First-principles data

pristine Cu(111) compared to a-SiO2 with a surface OH density of 4.1 per nm², initial uptake of tetraisopropoxohafnium after the inhibitor bis(dimethylamino)dimethylsilane (100 Pa; a layer with a one-molecule gap in each cell wherever it stays), gas-phase precursor at a pressure of 10 Pa
functional: transition-state theory on optB88-vdW//r2SCAN+rVV10 (no better than guessing on published processes)
remark: r2SCAN+rVV10 missed its lab check on sticking probabilities; first steps on ideal surfaces, not a film's selectivity; one patch of a glass that a learned potential made; the limits are for a further step that takes 1 s or no time; the slab has a lower form; this approach missed its lab check on selectivity; uptake on Cu(111) may be too high; uptake on SiO2 may be too high
lower limit of log10 of the uptake rate on Cu(111) over that on SiO2 (250 °C): -1.0
lower limit of log10 of the uptake rate on Cu(111) over that on SiO2 (350 °C): -2.1
upper limit of log10 of the uptake rate on Cu(111) over that on SiO2 (250 °C): 0.0
upper limit of log10 of the uptake rate on Cu(111) over that on SiO2 (350 °C): -0.1